Computed values

Within r²SCAN+D3(BJ), SeTe₃TiZr [P1] is found to have a mean density of states in a window of roughly ±0.4 eV centred on EF of 0.325 states/eV per atom.

The (1 0 0) surface plane of Ag₃PTe₄ [Pmn2₁] (13.0 Å film) was studied in r²SCAN+SOC (remark: doubtful: it includes the strain energy of another functional's geometry), where its specific surface energy equals 0.26 J/m^2.

Within DFT-HSE06, the (112̄0) surface plane of C₃NNb₂Ti₂ [R3̄m] (4.6 Å film) is found to have a vacuum work function of 3.84 eV.

Within DFT-HSE06, a neutral Cu-on-Fe antisite in AgCuFe2O4 [P-6m2] (32-atom cell) (remark: doubtful) is found to have a calculated max. energy gap near EF of 0.603 eV, a calculated energy separation between the highest filled and lowest empty states of 0.603 eV, a net spin magnetisation per cell of 33 μB and a maximum local spin moment of 4.223 μB.

The (110) surface of Rb4HfTe4 [I-42m] (10.5 Å film) was studied in DFT-r2SCAN, where its E_vac − E_CBM equals 1.63 eV.

A thin film exposing the (001) face of Pd₅V₄ (about 7 Å thick, with Ag for the outermost Pd) was studied in DFT-PBEsol, where its calculated electronic band gap equals 0.00 eV.

ordered InP₀.₄Sb₀.₆ [Immm] was studied in DFT-r2SCAN, where its mean density of states in a window of roughly ±0.2 eV centred on EF equals 0.505 states/eV per atom.

Within DFT-PBEsol, the (112̄0) surface plane of SeZn [R3m] (10.0 Å film) is found to have a VBM depth below vacuum of 5.72 eV. In experiments on SeZn (F-43m), the ionisation energy is 6.7 eV (approximate value).

Within r²SCAN+D3(BJ), BrPoSc [Pmmn] is found to have a calculated electronic band gap of 0.40 eV.

Se substituting for As in In4P3As [Pmm2] (1 in 4) was studied in DFT-r2SCAN, where its substitution energy E_sub equals 0.39 eV.

The neutral Al vacancy (site 3 of 3) in Al₄Au₃GaLa₂ [P4̄m2] (30-atom cell) was studied in r²SCAN+SOC, where its mean density of states in a window of roughly ±0.4 eV centred on EF equals 0.478 states/eV per atom.

Au₃In₃S₃SeTe₂ [Cm] was studied in DFT-PBEsol, where its mean bond length at the Te site for 4-fold coordination equals 2.659 Å and its mean bond length at the Se site for 4-fold coordination equals 2.522 Å.

Within DFT (LDA), a neutral F interstitial in RbNaHgF6 [P312] (27-atom cell, from the pure elements) (remark: doubtful: it includes the strain energy of another functional's geometry) is found to have a defect formation enthalpy ΔHf of -0.48 eV.

Within DFT-r2SCAN, CaSc₂Zn₉ [C2/m] is found to have a cell parameter a of 9.135 Å, a unit-cell parameter b of 5.274 Å and a length of lattice vector c of 8.887 Å.

The (1 0 0) surface plane of Al₃Ga₂O₈ [C2/m] (4.5 Å film) was studied in r²SCAN+D3(BJ), where its specific surface energy equals 1.44 J/m^2.

Neutral H in an interstitial position in A-type La₂O₃ (30-atom cell) was studied in DFT-HSE06, where its calculated max. energy gap near EF equals 4.739 eV and its calculated energy separation between the highest filled and lowest empty states equals 0.000 eV. As measured, undoped La2O3 (P-3m1) has a band gap of 6.0 eV (approximate).

In substituting for Ga in Zn2Ga [I4/mmm] (1 in 9) was studied in HISS, where its mean density of states in a window of roughly ±0.4 eV centred on EF equals 0.206 states/eV per atom.

Within DFT-r2SCAN, the (010) surface of BaMgAuGa2 [Imm2] (11.4 Å film) is found to have a mean density of states in a window of roughly ±0.2 eV centred on EF of 0.574 states/eV per atom.

Neutral O in an interstitial position in Cl₂I₄Rb₂Th [C2/m] (36-atom cell, from the pure elements) was studied in DFT-PBEsol, where its defect formation enthalpy ΔHf equals -1.13 eV.

The (1 1 0) surface plane of As₃In₆P₂Sb [P2/m] (10.3 Å film) was studied in DFT-PBEsol, where its average distance from each atom to its closest neighbor equals 2.658 Å, its separation of the film's two opposite outermost atomic planes equals 9.444 Å and its shortest nearest-neighbor distance equals 2.478 Å.

The (0 0 1) surface plane of Ag₂Ba₂S₂Se [C2/m] (5.9 Å film) was studied in r²SCAN+SOC (remark: doubtful: it includes the strain energy of another functional's geometry), where its specific surface energy equals 0.33 J/m^2.

BeMg₂SSeTe [Cm] was studied in AM05, where its calculated electronic band gap equals 1.98 eV.

Within DFT-PBEsol, the (001) surface of ScCr2Te4 [C2/m] (18.4 Å film) is found to have a specific surface energy of 0.93 J/m^2.

Ni on the Ir site in IrMg₄PtSn₂ [P6̄m2] (1 in 4) was studied in WC, where its mean density of states in a window of roughly ±0.4 eV centred on EF equals 0.229 states/eV per atom.

Co substituting for Pd in PdAu3 [P63/mmc] (1 in 6) was studied in DFT-r2SCAN (remark: doubtful), where its mean density of states in a window of roughly ±0.4 eV centred on EF equals 0.339 states/eV per atom and its spin polarization near EF equals -8.32 %.

Sb on the Ni site in BNi₂ [I4/mcm] (1 in 16) was studied in AM05 (remark: doubtful: it includes the strain energy of another functional's geometry), where its substitution energy E_sub equals 2.54 eV.

Fe₃Mn₂Ni₈Pt₃ [Pm] was studied in DFT-PBEsol, where its mean density of states in a window of roughly ±0.4 eV centred on EF equals 0.992 states/eV per atom, its spin polarization near EF equals -19.26 % and its maximum local spin moment equals 3.327 μB.

Within DFT-PBEsol, a neutral Mo vacancy (next to 2 Ir, 10 Mo and 2 Pt) in Mo12Ir2PtAl [Pmm2] (32-atom cell) is found to have a mean density of states in a window of roughly ±0.4 eV centred on EF of 0.864 states/eV per atom.

Within TM, the (1 0 0) surface plane of Ge₂W [Pnma] (12.7 Å film) is found to have a vacuum work function of 4.93 eV.

Within r²SCAN+D3(BJ), BaBi2F12 [P-1] is found to have a formation energy from the elements of -2.51 eV atom⁻¹.

The (1 0 0) surface plane of Ge₂LaRu₂ [I4/mmm] (4.3 Å film) was studied in r²SCAN+SOC, where its mean density of states in a window of roughly ±0.2 eV centred on EF equals 0.980 states/eV per atom.

The neutral Sc vacancy (next to 10 Al, 2 Sc and 2 Zn) in Al₃Sc₂Zn [Pmm2] (36-atom cell) was studied in DFT-r2SCAN, where its mean radial shift ⟨Δr⟩ of the defect's first neighbours (negative if inward) equals -0.014 Å and its largest displacement of a host atom equals 0.173 Å.